compound, symmetry, functional, result
SnPt5Pd2, #55, DFT (r2SCAN), Pd 4d PDOS at EF (states/eV/Pd atom) 0.72; Pt 5d PDOS at EF (states/eV/Pt atom) 0.85; Sn 5s PDOS at EF (states/eV/Sn atom) 0.062; Sn 5p PDOS at EF (states/eV/Sn atom) 0.14
InAgS2, #156, r²SCAN+rVV10, ρλ along the worst axis 345 ×10⁻¹⁶ Ω m²
Bi2Y2La, #127, r²SCAN+rVV10, shortest Y–Bi bond length 3.22 Å; shortest La–Bi bond length 3.30 Å
LiHfNiGa, F-43m, DFT (r2SCAN), me* 1.00 m_e
TcMgAcO6, #149, r²SCAN shifted to the HSE06 gap, computed excess of the optical onset over the energy gap 0.40 eV; direct-transition absorption onset at α = 10 × 10⁴ cm⁻¹ 3.04 eV; α_dir(589 nm) 0.00 per μm; η_max of an ideal 0.5 μm thick solar cell (direct transitions only) 7.5 %
Y2PTe, #166, r²SCAN+rVV10, computed energy gap 0.00 eV
SrPd3, R-3m, DFT (r2SCAN), rigidity modulus 36.7 GPa; Young's modulus 98.5 GPa; Poisson's ratio 0.34; D_calc 8.73 g cm⁻³; inverse volume compressibility 104 GPa; universal elastic anisotropy index 0.18
PdY4Si3, #25, DFT (r2SCAN), mean Bader basin volume V_Bader of Y 16.8 Å3; mean Bader basin volume V_Bader of Pd 29.4 Å3; mean Bader basin volume V_Bader of Si 27.2 Å3
Rb2SnF6, P-3m1, DFT (r2SCAN), computed energy gap 6.50 eV
Fe2As3Se, #6, DFT (r2SCAN), magnetic moment per atom 0.02 μB/atom
monoclinic Ni4B3, -, DFT (r2SCAN), mean Bader basin volume V_Bader of Ni 9.5 Å3; mean Bader basin volume V_Bader of B 6.8 Å3
La8Sb3Te4S, #166, r²SCAN+rVV10, interband contribution to ε2 at 0.5 eV 27; interband contribution to ε2 at 0.75 eV 7.5; interband contribution to ε2 at 1 eV 2.9; interband contribution to ε2 at 1.25 eV 1.7; interband contribution to ε2 at 1.5 eV 1.7; interband contribution to ε2 at 2 eV 4.3
AuAg2F, #123, DFT (r2SCAN), volume-normalized absorption cross section of a small nanosphere in water (400–700 nm) 37 μm²/μm³; volume-normalized absorption cross section of a small nanosphere in water (700–1350 nm) 2.6 μm²/μm³
NpPrBaO6, #163, DFT (r2SCAN), electron DOS mass mde 43 m_e; effective density of states for electrons at room temperature 7e+21 per cm³; spacing of the two lowest CBs 0.00 eV; hole mass 4.2 m_e; valence band DOS mass 7.4 m_e; effective density of states in the valence band at room temperature 5e+20 per cm³
Ga2Rh, #63, DFT (r2SCAN), 4d orbital population per Rh atom (occupied states) 8.4; occupied Rh 4d band center relative to the Fermi level -2.93 eV; 4s orbital population per Ga atom (occupied states) 1.0; occupied Ga 4s band center relative to the Fermi level -7.01 eV; 4p orbital population per Ga atom (occupied states) 2.0; occupied Ga 4p band center relative to the Fermi level -4.09 eV
Mn2Cs3Br8, #166, r²SCAN+U+rVV10, shortest Mn–Br bond length 2.45 Å; shortest Cs–Br bond length 3.50 Å
CdRb2O2, #60, DFT (r2SCAN), elastic tensor component C11 56.3 GPa; elastic tensor component C12 33.9 GPa; elastic tensor component C13 32.3 GPa; elastic tensor component C22 55.0 GPa; elastic tensor component C23 32.0 GPa; elastic tensor component C33 87.6 GPa
IrPdSb, P21/m, DFT (r2SCAN), elastic tensor component C46 0.1 GPa
K2Mn3(SO4)3(OH)2·2H2O, #36, r²SCAN+U, ΔHf -1.72 eV per atom
LaAgIn3, C2/m, DFT (r2SCAN), ε1 at 633 nm -9.9; imaginary part of the dielectric constant at a wavelength of 633 nm 28
NdCo2Si2, I4/mmm, DFT (r2SCAN), elastic tensor component C11 272 GPa; elastic tensor component C12 87.8 GPa; elastic tensor component C13 96.9 GPa; elastic tensor component C33 181 GPa; elastic tensor component C44 123 GPa; elastic tensor component C66 122 GPa
V2TiO6, #12, r²SCAN+U, absolute value of eQV_zz/h at the vanadium nucleus 7.74 MHz; highest-frequency V NQR line 1.66 MHz
BaScB2O6, #15, DFT (r2SCAN), energy separation to the next valence band of the same spin 0.00 eV; ΔE to VB top of opposite spin 0.26 eV
ErPr2K3Te6, #12, r²SCAN+rVV10, mean Bader basin volume V_Bader of K 22.3 Å3; mean Bader basin volume V_Bader of Pr 22.2 Å3; mean Bader basin volume V_Bader of Er 17.3 Å3; mean Bader basin volume V_Bader of Te 51.3 Å3